Calculated properties

With r2SCAN, from the optical spectrum, we obtain for CuCo2S4 (Fd-3m) a Drude plasma frequency of 2.53 eV.

With r2SCAN, from the optical spectrum, we obtain for BaZnSn3 (I4mm) a Drude plasma frequency of 5.71 eV.

With r2SCAN, from the optical spectrum, we obtain for LuMg₂S₃ (C2/m) a Drude plasma frequency of 3.48 eV.

Calculations on LiMg₃Au₄Ge₄ (P4̄3m) with r2SCAN, from the optical spectrum yield a Drude plasma frequency of 6.24 eV.